Calculations on a neutral Se vacancy defect (site 1 of 4) in RbCrSnSe4 (Pm) (28 atoms per supercell, pure elements as reference) with PET-OMat-S (machine-learned potential) (remark: doubtful: the cells may differ in a second way, such as a distortion that only some of them made, so their differences needn't come from the stated change) yield a defect formation enthalpy ΔH_f of 1.1 eV.
With PBEsol+DMFT, we obtain for Hf3Ru2Ga (P4/mmm) a long-time d-shell moment in the paramagnet (maximum over sites) of 0.115 Bohr magnetons, a maximum short-time (τ = 0) d-shell moment of 1.484 Bohr magnetons and a quasiparticle mass enhancement factor m*/m_b of 1.098.
With r2SCAN, we obtain for Fe replacing Pt in Ca3PtZn3 (P-1) (1-in-4 replacement) a substitution energy of 3.2 eV.
With N12, we obtain for Ca6Cu6AsP3Sb2 (P-6) (remark: doubtful: it includes the strain energy of another functional's geometry) an enthalpy of mixing ΔH_mix from the P-62m end members Ca3Cu3As2Sb and Ca3Cu3P2Sb of 0.758 meV per atom.